Calculated properties

Task: estimate the PET-OMat-S (machine-learned potential) result for ScTi3N4 in #65.
Answer: isotropic shear modulus μ (Hill approximation) 164.4 GPa, Hill-averaged Young's modulus 404.6 GPa, VRH Poisson's ratio 0.231, isotropic aggregate V_P 9.623 km s⁻¹, aggregate shear-wave velocity V_S 5.694 km s⁻¹ and θ_D from the mean sound velocity 871.2 K

Task: estimate the MACE-MPA-0 (machine-learned potential) result for BiSb7 in #160.
Answer: isotropic shear modulus μ (Hill approximation) 14.46 GPa, Hill-averaged Young's modulus 38.18 GPa, highest Γ-point phonon frequency of the simulation cell 157.5 cm-1, alloy formation energy referenced to the R-3m phases of bismuth and antimony 2.503 meV per atom, VRH Poisson's ratio 0.320 and isotropic aggregate V_P 2.863 km s⁻¹